DFT (PBE) predicts that Sn<sub>2</sub>Ti<sub>9</sub>B<sub>4</sub>S<sub>5</sub> [P3m1, no. 156] has an incompressibility of 148 GPa.
a learned potential, on a structure that the potential relaxed and DFT didn't predicts that TlSc<sub>3</sub> [P6<sub>3</sub>/mmc, no. 194] has a MLIP-relaxed volume (no DFT relaxation) of 22.77 A^3/atom, a formation energy from a machine-learning potential on its own relaxed structure without DFT relaxation of -0.272 eV per atom and a MLP-predicted formation energy with respect to competing phases for a structure relaxed by the MLP only, without DFT of 12 meV per atom.
r2SCAN meta-GGA gives FeCoP2 [P21/c] a density ρ of 6.57 g/cm^3, an energy above the lowest-energy combination of other phases of 9 meV per atom, a cohesive energy (E<sub>coh</sub>) of 4.51 eV per atom and a density of states at the Fermi level of 0.24 per eV per atom.
r2SCAN meta-GGA predicts that Ta<sub>4</sub>UN<sub>5</sub> [R-3m, no. 166] has a density ρ of 15.28 g/cm^3, an energy above the lowest-energy combination of other phases of 117 meV per atom, a cohesive energy (E<sub>coh</sub>) of 7.42 eV per atom and a density of states at the Fermi level of 0.45 per eV per atom.
DFT (PBEsol) predicts that CePbBa<sub>2</sub>O<sub>6</sub> [I4/m, no. 87] has a PBEsol E<sub>g</sub> of the non-f bands at the Hubbard-I valence of 2.0 eV.
DFT (PBEsol) gives Li<sub>7</sub>PH<sub>4</sub> [I4/mmm, no. 139] a magnetic moment per atom of 0.0 μB per atom.
r2SCAN meta-GGA gives ordered Rb<sub>0.5</sub>Na<sub>0.5</sub>NO<sub>3</sub> [Cm, no. 8] a magnetic moment per atom of 0.0 μB per atom.
HSE06 hybrid DFT gives TiCuF<sub>6</sub> [P4/mmm, no. 123] a heat of formation of -2.8 eV per atom.
a test of r2SCAN+rVV10's magnetic order (no splitting calculated) gives VRbP<sub>2</sub>S<sub>7</sub> [C2, no. 5] a mean AM spin splitting at the HSE06 level of 0.000 eV.
r2SCAN meta-GGA predicts that IrGaO<sub>4</sub> [Cmmm, no. 65] has a magnetic moment per atom of 0.0 μB per atom.
DFT (PBE) predicts that MnCeO<sub>3</sub> [Pnma, no. 62] has a heat of formation of -2.6 eV per atom.
r2SCAN meta-GGA gives Lu<sub>4</sub>LaN<sub>5</sub> [R-3m, no. 166] an incompressibility of 170 GPa.